First-principles data

DFT (PBEsol) predicts that orthorhombic NiPt2Mg (Cmmm, no. 65) has a density of states within about 0.2 eV of the Fermi level of 0.992 states/eV per atom, a mean Fermi velocity of 3.572 10⁵ m/s, a shear modulus (Hill average) of 81.39 GPa, a Young's modulus (Hill average) of 213.5 GPa, a largest spin moment on one atom of 0.041 μB and a Poisson's ratio (Hill average) of 0.312.